{"formula": "RbPd2Sb2", "sg": "I4/mmm", "xc": "r2SCAN meta-GGA", "density [g/cm³]": 6.42, "cohesive energy [eV/atom]": 3.29, "states at Fermi level [per eV per atom]": 0.49}
{"formula": "monoclinic CaNa₂SiO₄", "sg": "#7", "observed": "CaNa2SiO4 (isometric, P213): density = 2.79 g/cm³", "xc": "r2SCAN meta-GGA", "density [g/cm³]": 2.61, "energy above competing phases [meV/atom]": 35, "cohesive energy [eV/atom]": 5.23}
{"formula": "tetragonal ZnPt₅Mn₂", "sg": "#123", "xc": "r2SCAN meta-GGA", "density [g/cm³]": 16.28, "energy above competing phases [meV/atom]": 44, "cohesive energy [eV/atom]": 5.10, "states at Fermi level [per eV per atom]": 0.34}
{"formula": "CsPbO(CO3)", "sg": "P1", "xc": "r2SCAN meta-GGA", "density [g/cm³]": 5.82, "energy above competing phases [meV/atom]": 60, "cohesive energy [eV/atom]": 4.71}
{"formula": "monoclinic Fe₂CuO₄", "sg": "#8", "observed": "Fe2CuO4 (spinel): density = 5.42 g/cm³ (293 K)", "xc": "r2SCAN meta-GGA", "density [g/cm³]": 5.41, "states at Fermi level [per eV per atom]": 0.112}
{"formula": "trigonal Bi₂Mn₂Sr", "sg": "#164", "xc": "r2SCAN meta-GGA", "density [g/cm³]": 6.79, "cohesive energy [eV/atom]": 3.03}
{"formula": "orthorhombic Pt₄Lu₃Ge₄", "sg": "#71", "xc": "r2SCAN meta-GGA", "density [g/cm³]": 13.42, "energy above competing phases [meV/atom]": 50, "cohesive energy [eV/atom]": 5.66, "states at Fermi level [per eV per atom]": 0.31}
{"formula": "tetragonal SnYP₂", "sg": "#129", "xc": "DFT (PBE)", "density [g/cm³]": 4.87, "energy above competing phases [meV/atom]": 93, "cohesive energy [eV/atom]": 4.34, "states at Fermi level [per eV per atom]": 0.19}
{"formula": "monoclinic Pb₃Pd₉Li₈", "sg": "#12", "xc": "DFT (PBE)", "density [g/cm³]": 7.59, "energy above competing phases [meV/atom]": 64, "cohesive energy [eV/atom]": 3.11, "states at Fermi level [per eV per atom]": 0.44}
{"formula": "orthorhombic Ti₂Mg₂Bi₂O₉", "sg": "#55", "xc": "r2SCAN meta-GGA", "density [g/cm³]": 5.62, "energy above competing phases [meV/atom]": 15, "cohesive energy [eV/atom]": 5.44}
{"formula": "NpN", "sg": "Fm-3m", "observed": "density = 14.2 g/cm³ (X-ray density)", "xc": "r2SCAN meta-GGA", "density [g/cm³]": 13.63, "cohesive energy [eV/atom]": 6.13}
{"formula": "hexagonal Re₃Ba₅O₁₅Cl", "sg": "#185", "xc": "r2SCAN meta-GGA", "density [g/cm³]": 6.21, "energy above competing phases [meV/atom]": -87, "cohesive energy [eV/atom]": 5.79}
{"formula": "tetragonal W₄LaCaSi₄C₂", "sg": "#123", "case": "non-spin-polarized", "xc": "r2SCAN meta-GGA", "density [g/cm³]": 9.01, "cohesive energy [eV/atom]": 6.32, "states at Fermi level [per eV per atom]": 0.31}
{"formula": "Li2TaSbO6", "sg": "P2/c", "xc": "r2SCAN meta-GGA", "density [g/cm³]": 6.25, "cohesive energy [eV/atom]": 5.45}
{"formula": "scheelite LuPO₄", "observed": "LuPO4 (I41/amd): density = 6.53 g/cm³", "xc": "r2SCAN meta-GGA", "density [g/cm³]": 7.18, "energy above competing phases [meV/atom]": 78, "cohesive energy [eV/atom]": 6.36}
{"formula": "monoclinic Al₃Zn₂BeSc₃", "sg": "#12", "xc": "r2SCAN meta-GGA", "density [g/cm³]": 3.93, "cohesive energy [eV/atom]": 3.70, "states at Fermi level [per eV per atom]": 0.76}
{"formula": "orthorhombic TlCu₃Mg₂Y₃", "sg": "#38", "xc": "r2SCAN meta-GGA", "density [g/cm³]": 6.17, "energy above competing phases [meV/atom]": 39, "cohesive energy [eV/atom]": 3.55, "states at Fermi level [per eV per atom]": 0.65}
{"formula": "orthorhombic NbOF₃", "sg": "#44", "xc": "r²SCAN+rVV10", "density [g/cm³]": 4.30, "energy above competing phases [meV/atom]": 66, "cohesive energy [eV/atom]": 5.67}
{"formula": "orthorhombic Ta₂N", "sg": "#60", "case": "non-spin-polarized", "observed": "Ta2N (P63/mmc): cohesive energy = 7.98 eV per atom (atomization enthalpy at 298 K, thermochemical cycle); Ta2N (phase not stated): density = 15.46 g/cm³ (300 K)", "xc": "r2SCAN meta-GGA", "density [g/cm³]": 15.68, "cohesive energy [eV/atom]": 7.93, "states at Fermi level [per eV per atom]": 0.376}
{"formula": "tetragonal MgRb₂I₄", "sg": "#139", "xc": "r²SCAN+rVV10", "density [g/cm³]": 3.92, "cohesive energy [eV/atom]": 2.80}
{"formula": "tetragonal Ni₅Fe₄Ge₃", "sg": "#119", "xc": "DFT (PBEsol)", "density [g/cm³]": 9.01, "states at Fermi level [per eV per atom]": 0.91}
{"formula": "Y2CoIn8", "sg": "P4/mmm", "xc": "r2SCAN meta-GGA", "density [g/cm³]": 7.61, "energy above competing phases [meV/atom]": -1, "cohesive energy [eV/atom]": 3.31, "states at Fermi level [per eV per atom]": 0.39}
{"formula": "LiSrNbS4", "sg": "I-4", "xc": "r2SCAN meta-GGA", "density [g/cm³]": 3.00, "energy above competing phases [meV/atom]": 42, "cohesive energy [eV/atom]": 4.63}
{"formula": "tetragonal Co₄BaSe₄", "sg": "#87", "xc": "r2SCAN meta-GGA", "density [g/cm³]": 6.28, "energy above competing phases [meV/atom]": 187, "cohesive energy [eV/atom]": 4.00, "states at Fermi level [per eV per atom]": 0.48}
{"formula": "monoclinic CuTl₂NaCl₅", "sg": "#15", "xc": "r2SCAN meta-GGA", "density [g/cm³]": 4.63, "energy above competing phases [meV/atom]": 55, "cohesive energy [eV/atom]": 2.93}
{"formula": "ZrSi2-type TiGe₂", "observed": "TiGe2 (TiSi2 type, Fddd): density = 6.69 g/cm³ (X-ray)", "xc": "DFT (PBE)", "density [g/cm³]": 6.52, "energy above competing phases [meV/atom]": 11, "cohesive energy [eV/atom]": 4.66, "states at Fermi level [per eV per atom]": 0.32}
{"formula": "hexagonal CrLaGe₃", "sg": "#194", "xc": "r2SCAN meta-GGA", "density [g/cm³]": 6.85, "energy above competing phases [meV/atom]": 4, "cohesive energy [eV/atom]": 4.31, "states at Fermi level [per eV per atom]": 0.27}
{"formula": "orthorhombic Ru₅LaAs₃", "sg": "#63", "xc": "r2SCAN meta-GGA", "density [g/cm³]": 9.38, "energy above competing phases [meV/atom]": 164, "cohesive energy [eV/atom]": 5.29, "states at Fermi level [per eV per atom]": 0.70}
{"formula": "elpasolite YLiCs₂Br₆", "observed": "YLiCs2Br6 (elpasolite, Fm-3m): density = 4.15 g/cm³ (single crystal, Ce-doped)", "xc": "r²SCAN+rVV10", "density [g/cm³]": 4.24, "energy above competing phases [meV/atom]": -16, "cohesive energy [eV/atom]": 3.74}
{"formula": "tetragonal Ti₂MnO₄", "sg": "#88", "observed": "Ti2MnO4 (spinel, Fd-3m): density = 4.37 g/cm³ (pycnometry)", "xc": "r²SCAN+U+rVV10", "density [g/cm³]": 4.41, "energy above competing phases [meV/atom]": -3}
{"formula": "Ra2LaBiO6", "sg": "P4/mnc", "xc": "r2SCAN meta-GGA", "density [g/cm³]": 8.43, "energy above competing phases [meV/atom]": -96, "cohesive energy [eV/atom]": 5.16}
{"formula": "rhombohedral Al₂PdTi₃", "sg": "#166", "xc": "r2SCAN meta-GGA", "density [g/cm³]": 5.14, "energy above competing phases [meV/atom]": 38, "cohesive energy [eV/atom]": 4.70, "states at Fermi level [per eV per atom]": 0.60}